compound & symmetry & system & theory & result \\
\hline
PbGe₇ & Pmm2, orthorhombic & - & DFT-LDA & mass density 6.152 g/cm^3; mean nearest-neighbour (NN) spacing 2.468 Å; lattice constant a 4.050 Å; lattice parameter b 13.42 Å; c 7.106 Å; mean distance d_avg of the 4 nearest atoms from the Pb site 2.639 Å \\
CuNi₂O₄ & Fd3̄m, cubic & biaxially strained by +1.6% in the (001) plane, cell otherwise fixed & PW91 & theoretical E_g 0.00 eV \\
Fe₄Co₅Ni & P4/mmm, tetragonal & uniaxial strain ε = +3% along [100] & r²SCAN & magnetization M 2.12 μB per atom \\
MnFeCo₃Ni₃ & P4mm, tetragonal & - & r²SCAN & magnetization M 1.75 μB per atom \\
CdZn₂O₃ & P6₃mc, hexagonal & - & GGA-PBEsol & lattice constant a 3.315 Å; c 16.50 Å; mass density 6.159 g/cm^3; mean nearest-neighbour (NN) spacing 1.990 Å \\
Hf₃ZrO₈ & Pmm2, orthorhombic & - & revPBE & theoretical minimum direct band gap 4.531 eV \\
Ru₃IrO₈ & C2/m, monoclinic & biaxial ε_∥ = +1.5%, (001) plane & revTPSS & electronic DOS in a window of about ±0.4 eV centered on the Fermi energy 0.496 states/eV per atom \\
SnPbSi₂O₈ & Pmmm, orthorhombic & - & PBE0@PBE & theoretical E_g 2.46 eV \\
TiNbCN & Cm, monoclinic & biaxial ε_∥ = -1.5%, (001) plane & GGA-PBE & theoretical E_g 0.00 eV \\
Nb3Cr8Al & R3m & - & GGA-PBE & lattice constant a 4.877 Å; c 23.89 Å \\
RbLaAu₄O₈ & I4̄, tetragonal & biaxial ε_∥ = -3.6%, (001) plane & MACE-MPA-0 (machine-learned potential) & E_strain 17.12 meV per atom; avg. in-plane stress (+ = tension) -5.246 GPa \\
Cu₂GaN₂I & I4̄m2, tetragonal & - & GGA-PBEsol & volume per atom 13.4 Å3/atom \\